DFT results

Compound; System; Functional; Remark; Hole barrier from the Fermi level to the oxide's VBM [eV]
stack of monoclinic HfO2(010) between TiN(001) electrodes; interface 1; DFT (PBEsol); "one small model of the interface; the same calculation in HSE06 failed its lab check on electron barriers"; 3.33